[PBEsol on HSE06 geometries] MgO (Fm-3m), vacancy of Mg next to a vacancy of O, charge -1, spin 1/2, about C4v symmetry, nucleus: Mg with 5 O at 2.04 to 2.09 Å, with the most spin (remark: the isotropic part lacks core polarization): isotropic part of the ²⁵Mg hyperfine tensor = -23.2 MHz, axial component b of the ²⁵Mg hyperfine tensor (A∥ = A_iso + 2b) = -1.91 MHz
[HSE06] alpha-quartz SiO₂, As-Mg pair (AsSi–MgSi), charge 0, spin 1/2, about C1 symmetry, nucleus: Mg with 4 O at 1.81 to 1.92 Å, part of the defect, 1.9 Å from the atom with the most spin (remark: HSE06, which gave the structure, may spread the hole too far; the isotropic part lacks core polarization): isotropic part of the ²⁵Mg hyperfine tensor = 4.59 MHz, axial component b of the ²⁵Mg hyperfine tensor (A∥ = A_iso + 2b) = 0.16 MHz